DFT results

* GaAs (gallium(III) arsenide) [P42/mnm]: r²SCAN0 calculated energy band gap 2.19 eV; vs experiment: GaAs (cubic, F-43m): band gap = 1.42 eV (direct)
* Pb2NiN2 [I4/mmm], in the Ca2NiN2 lattice: DFT-HSE06 calculated energy band gap 0.00 eV
* Mg4La2Zn3Hg [Amm2]: DFT-PBEsol mean separation ⟨d⟩ between mercury and its 5 closest neighbors 2.784 angstrom
* HgZn2Te3 [Imm2]: PET-OMAD-S+D3(BJ) (machine-learned potential) frequency of the lowest Γ-point optical mode (negative values denote imaginary frequencies) 26.51 cm-1, average κL at room temperature 1.885 W m⁻¹ K⁻¹, average lattice thermal conductivity of the isotopically pure crystal at room temperature 1.902 W m⁻¹ K⁻¹
* Ti2SnAsTe2 [P-4m2]: HSE06+D3(BJ) elastic stiffness constant C33 224.7 GPa, elastic stiffness constant C44 59.24 GPa, Voigt-Reuss-Hill Poisson ratio ν_VRH 0.280
* Rh3Al2In [P4/mmm]: DFT-PBEsol compression modulus 195 GPa
* Ni3PdIn4 [Im-3m]: PET-OMAD-S (machine-learned potential) volume per atom 15.6 Å³ per atom
* TaNiGa [F-43m], (001) in-plane biaxial strain of +1%: MS-PBEl volume per atom 15.5 Å³ per atom
* NbPd6Sn [P4/mmm]: optB88-vdW average DOS within approximately ±0.2 eV of the Fermi level 0.628 states/eV per atom
* Lu4PdPt3P4 [Fmm2]: SevenNet-0 (machine-learned potential) volume per atom 18.3 Å³ per atom
* LiCdSBr [P3m1]: v2-sregTM calculated lowest direct bandgap 2.104 eV
* SrP2O6 (strontium metaphosphate) [C2/m]: PBEsol+U mean high-frequency relative permittivity 3.348, directionally averaged long-wavelength refractive index 1.830; vs experiment: SrP2O6 (amorphous): refractive index = 1.5591 (at 546.06 nm, melt-quenched glass)
* BaSc3Al8 [P3m1]: DFT-PBEsol enthalpy of formation -0.34 eV atom⁻¹
* In3Ga2P3Sb2 [R3m]: PET-OMat-S+D3(BJ) (machine-learned potential) frequency of the lowest Γ-point optical mode (negative values denote imaginary frequencies) 18.48 cm-1
* KGaSnS4 [I-4], (001) in-plane biaxial strain of -0.75%: DFT-HSE06 calculated lowest direct bandgap 3.585 eV; vs experiment: unstrained KGaSnS4 (cubic, Pa-3): band gap = 2.1 eV
* Ni6SnAs [P4/mmm]: rev-vdW-DF2 average DOS within approximately ±0.2 eV of the Fermi level 0.647 states/eV per atom
* BaLa2Cd [P4mm]: DFT-HSE06 elastic stiffness constant C33 27.36 GPa, elastic stiffness constant C44 17.78 GPa, Voigt-Reuss-Hill Poisson ratio ν_VRH 0.237, longitudinal sound velocity vl (polycrystalline) 2.607 km/s, aggregate shear-wave velocity VS 1.531 km/s, elastic-constant Debye temperature TD 148.1 K
* CaMgSe2 [P4/mmm]: DFT-PBEsol elastic-constant Debye temperature TD 353.1 K
* GaAlN2 [P4/mmm], (100) in-plane biaxial strain of +2%: DFT-HSE06 calculated lowest direct bandgap 3.252 eV
* L10 ZnPt, in the MnPt lattice: MACE-MPA-0 (machine-learned potential) highest phonon frequency at q = 0 for the cell used in the calculation 158.6 cm-1
* Y4InAl [P-6m2]: r²SCAN+SOC volume per atom 27.6 Å³ per atom
* Sn2Ge2S3Se [Cm]: DFT-PBEsol compression modulus 46 GPa
* Ti2As [I4/mmm]: DFT-PBEsol average DOS within approximately ±0.2 eV of the Fermi level 0.686 states/eV per atom
* SrPtSe6 [P-1]: DFT-r2SCAN aggregate shear-wave velocity VS 1.368 km/s, elastic-constant Debye temperature TD 143.4 K
* ZrMoSe4 [C2/m]: optB86b-vdW (remark: doubtful: it includes the strain energy of another functional's geometry) enthalpy of formation -0.80 eV atom⁻¹
* CdZnTe2 [Cm]: PET-OMat-S (machine-learned potential) enthalpy of formation -0.46 eV atom⁻¹
* TiNi4Cu [F-43m], in the ScNi4Cu lattice: TM (remark: doubtful) average DOS within approximately ±0.2 eV of the Fermi level 0.654 states/eV per atom
* La2InCuSi2 [P-6m2]: DFT-HSE06 average DOS within approximately ±0.2 eV of the Fermi level 0.447 states/eV per atom
* In3GaAlAs5 [R3m]: DFT-PBEsol elastic stiffness constant C44 27.05 GPa, Voigt-Reuss-Hill Poisson ratio ν_VRH 0.285, empirically estimated Vickers hardness 4.562 GPa, longitudinal sound velocity vl (polycrystalline) 4.387 km/s, aggregate shear-wave velocity VS 2.406 km/s, elastic-constant Debye temperature TD 269.7 K
* Cs2SeI4 [I4/mmm], (001) in-plane biaxial strain of +3%: DFT-r2SCAN volume per atom 54.7 Å³ per atom
* Ti3InSi2 [P4/mmm]: rSCAN (remark: doubtful: it includes the strain energy of another functional's geometry) enthalpy of formation -0.43 eV atom⁻¹
* Mg3InGaO6 [R3m]: MACE-MPA-0 (machine-learned potential) elastic stiffness constant C44 51.21 GPa, Voigt-Reuss-Hill Poisson ratio ν_VRH 0.328, longitudinal sound velocity vl (polycrystalline) 6.712 km/s, aggregate shear-wave velocity VS 3.397 km/s, elastic-constant Debye temperature TD 492.5 K